DFT results

Q: What does DFT-PBE give for beta-manganese dioxide (001) (5.8 Å film) (remark: not the ground state)?
A: The E<sub>surf</sub> is 1.41 J m⁻².

Q: What does DFT-PBEsol give for the (110) surface of TiWSi4 in F222 (4.0 Å film)?
A: The E<sub>surf</sub> is 2.18 J m⁻².

Task: estimate the SevenNet-0 (machine-learned potential) result for tetragonal HfNi<sub>2</sub>Si<sub>2</sub> (100) in I4/mmm, No. 139 (5.6 Å film).
Answer: E<sub>surf</sub> 1.81 J m⁻²

Task: estimate the DFT-PBEsol result for tetragonal TiAu<sub>3</sub> (100) in I4/mmm, No. 139 (8.5 Å film) (remark: doubtful: it includes the strain energy of another functional's geometry).
Answer: E<sub>surf</sub> 1.71 J m⁻²

Task: estimate the DFT (r2SCAN) result for trigonal CdZnTe<sub>2</sub> (11-20) in P3m1, No. 156 (11.0 Å film).
Answer: E<sub>surf</sub> 0.22 J m⁻²

Q: What does PET-OMat-S (machine-learned potential) give for the (001) surface of W2MoSi6 in C222 (19.8 Å film)?
A: The E<sub>surf</sub> is 1.64 J m⁻².

Task: estimate the PET-MAD-S 1.6 (machine-learned potential) result for orthorhombic GeSc<sub>2</sub>Se<sub>2</sub>Te<sub>2</sub> (010) in Imm2, No. 44 (8.7 Å film).
Answer: E<sub>surf</sub> 0.29 J m⁻²

Task: estimate the DFT (r2SCAN) result for FeB-type hafnium monosilicide (100) in Pnma, No. 62 (6.8 Å film).
Answer: E<sub>surf</sub> 2.57 J m⁻²